Formula; Space group; Case; Theory; Remark; Result
TiSi2; #63; unsupported nanowire of diameter 0.55 nm with its axis along [001], made, 6 atoms per repeat, as Ti2Si4, 300 K, current along the wire; DFT (r2SCAN); "not checked against measurements; magnetic here, unlike the bulk, perhaps spuriously"; "G_ball (ΔE_F = -0.2 eV) 2.67 G₀; G_ball (ΔE_F = -0.1 eV) 2.50 G₀; G_ball (ΔE_F = +0.1 eV) 1.73 G₀; G_ball (ΔE_F = +0.2 eV) 1.50 G₀"
amorphous oxide with a metal composition of In:Ga:Zn = 2:1:2; -; "O atom (bonded to 2 In, 1 Ga and 1 Zn; 2.78 Å from the defect) at an O vacancy (charge 0; the missing O was bonded to 1 In, 1 Ga and 2 Zn; nearest metals Zn at 1.5 Å, Ga at 1.7 Å, In at 1.9 Å, Zn at 2.6 Å and Zn at 3.6 Å)"; LAK on r2SCAN geometries; "such values missed their lab check; a learned potential made the glass"; oxygen-17 quadrupolar coupling C_Q -3.54 MHz
gas-phase reaction SiI(CH3)3 → SiI(CH3)2 + CH3; -; -; CCSD(T)//PBE0-D3(BJ); not checked against measurements; molar reaction enthalpy at 298 K 378.9 kJ/mol
the gas-phase reaction [Sn(NMe2)2]2 → 2 Sn(NMe2)2; -; -; a collision-limit estimate on ωB97M-V//PBE0-D3(BJ); not checked against measurements; "upper limit of log10 k∞ (k∞ in s⁻¹) at 200 °C 5.0; upper limit of log10 k∞ (k∞ in s⁻¹) at 300 °C 7.6; upper limit of log10 k∞ (k∞ in s⁻¹) at 400 °C 9.4"